Simulation summary

| crystal | space group | case | theory | result | observed |
|---|---|---|---|---|---|
| CuMgMo2N3 | P3m1 | - | r2SCAN | density 7.43 g/cm³; energy above competing phases 55 meV/atom; cohesive energy 5.17 eV/atom; states at Fermi level 0.15 per eV per atom | - |
| shcherbinaite (V2O5) | - | - | r2SCAN+rVV10 | density 3.50 g/cm³; cohesive energy 5.94 eV/atom | density = 3.35 g/cm³ (orthorhombic), cohesive energy = 5.56 eV per atom |
| Pt2VO7 | P-1 | no spin | r2SCAN+rVV10 | density 8.81 g/cm³; cohesive energy 4.93 eV/atom; states at Fermi level 0.529 per eV per atom | - |
| NaTi2VN4 | R-3m | - | PBEsol | density 4.74 g/cm³; energy above competing phases 57 meV/atom; states at Fermi level 0.17 per eV per atom | - |